DFT results

Task: estimate the PBEsol ΔSCF on r2SCAN+rVV10 geometries result for a surface N atom (bonded to 2 H and Al, and to Zr of the adsorbate; donating an H bond to N; 0.1 Å above the adsorbate-free surface's top heavy atom) beside the adsorbed product of the step N-H* + ZrCp(NMe2)3 → N-Zr(C5H5)(NMe2)2* + HNMe2 on AlN(10-10) with coadsorbed NH2 and H, one on each first-layer Al and N atom, respectively (surface concentration Γ = 1.08 nm⁻²) (remark: its lab check passed, but had no case like this; the product may have lower forms).
Answer: N 1s core-level binding energy (CLBE, from the surface's pre-adsorption vacuum level, aligned to one measured peak) 402.03 eV and N 1s CLS relative to the substrate component 1.09 eV